At the r²SCAN level, the rhombohedral PbGeTe2(10-17) surface (R3m) shows a surface formation energy of 0.22 J m⁻².

According to phonons at Γ and the response to a field (r2SCAN+rVV10), orthorhombic ordered SnTe0.5Se0.5 (Pmc21) (temperature: 600, bands: hse06, carriers: electrons, doping: 19) has a static permittivity entered in the AMSET transport calculation of 37.9 and an effective phonon energy for polar optical scattering of 16 meV.

According to r2SCAN+rVV10, rhombohedral AgNO3 (R3c) has a shear modulus G of 8 GPa and a tensile modulus of 23 GPa.

At the r²SCAN level, hexagonal RhSn (P-62m) shows a magnetic moment per atom of 0.00 μB per atom.

According to r2SCANh, monoclinic BaSe2 (C2/c) has a formation enthalpy of -1.67 eV/atom.

Experimentally, MnF2 (rutile, P42/mnm) has a band gap of 9.0 eV. At the HSE level, orthorhombic MnF2 (Pbcn) shows a calculated E_gap of 4.86 eV.

At the r²SCAN level, cubic LiCa3O (Pm-3m) shows a calculated E_gap of 0.00 eV.

According to r²SCAN, orthorhombic SrB2O4 (Pccn) has a formation enthalpy of -2.90 eV/atom.